DFT results

## U3Ir4Ge4 (P-4m2, tetragonal)
DFT-r2SCAN results
net spin moment: 0.19 μB per atom

## Rb2PdI2Br4 (I4/mmm)
HSEsol results
net spin moment: 0.00 μB per atom

## CeSi2 (I41/amd, tetragonal)
BEEF-vdW results
remark: the magnetic order is undecided
net spin moment: 0.21 μB per atom

## Nd5Tl4 (P63/mcm, hexagonal)
DFT-PBE results
remark: 4f moments left out
net spin moment: 0.00 μB per atom